First-principles data

Within GGA-PBEsol, AlInPSb (space group #160) is found to have a density of electronic states g(E) within roughly 0.4 eV on either side of the Fermi level of 0.103 states/eV per atom.

Sulfur at the chlorine position (S_Cl) in Mg2PCl (space group #160) ((0001) biaxial strain ε∥ = +1.2% (ordered-cell indexing), 1 of 7 sublattice sites) was studied in GGA-PBEsol (remark: doubtful: it includes the strain energy of another functional's geometry), where its substitution energy E_sub equals 0.4 eV.

A neutral Cd-on-Te antisite (site 2 of 3) in CdHg5Te6 (space group P31m) (36-atom cell) was studied in HSE06 hybrid DFT (remark: doubtful: the step to a band edge, which was taken from another method's bands, may not hold here), where its calculated widest band gap in the vicinity of the Fermi level equals 0.670 eV and its calculated HOMO-LUMO energy gap ΔEHL equals 0.000 eV.

V2NbTa3N6 (space group #150) was studied in GGA-PBE (remark: doubtful), where its density of electronic states g(E) within roughly 0.4 eV on either side of the Fermi level equals 0.214 states/eV per atom.

GaAl3B2P6 (space group #6) was studied in PW91, where its harmonic mean of the directional hole effective masses equals 0.308 m₀.

Within MACE-MPA-0 (machine-learned potential), the (11-20) surface of Al3P2As (space group #156) (5.9 Å thick) is found to have a surface formation energy of 0.8 J m-2.

The (11-20) surface of PtNi (space group #166) (5.4 Å thick) was studied in revPBE, where its density of electronic states g(E) within roughly 0.2 eV on either side of the Fermi level equals 1.865 states/eV per atom, its spin polarization near the Fermi level equals -77.70 % and its largest single-site spin moment (m_max) equals 0.969 Bohr magnetons.

GaFeMnAs (space group #4) was studied in GGA-PBEsol, where its lattice parameter a equals 4.640 Å, its unit cell dimension b equals 4.628 Å, its lattice parameter c equals 4.685 Å, its mass per unit volume equals 8.438 g/cm³, its average nearest-neighbor distance equals 2.351 Å and its conventional-cell β equals 92.27 °.